DFT results

Within LDA, In₂Ga₅Sb₇ (Cm, #8) is found to have a formation energy of -0.1 eV per atom.
Within LAK, Mg₂Pt₅As₂ (P4/mmm, #123) (remark: doubtful: it relaxed to a cell whose proportions differ from the given one's by over 8%) is found to have a formation energy of -0.5 eV per atom.
Within r2SCAN, Co₃Ni₅ (P2/m, #10) (remark: doubtful: it includes the strain energy of another functional's geometry) is found to have a formation energy of 0.0 eV per atom.
Within PET-MAD-S 1.6 (machine-learned potential), RbVN₂ (Fd-3m, #227) is found to have a formation energy of -1.0 eV per atom.